Simulation summary

Crystal & Symmetry & Case & Functional & Remark & Electronic density of states near the Fermi level (within about 0.4 eV) [states/eV per atom] \\
\hline
tetragonal Pt3Al & P4/mbm & Bi substituting for Al, 1 in 8 & r²SCAN & - & 0.485 \\
Zr3Ti4NiSi8 & Pm, monoclinic & neutral native Ni interstitial (Ni_i), calculated in a cell of 32 atoms & LDA & doubtful: the average over energy may be far from the value at the Fermi level itself, and can even change the other way & 0.456 \\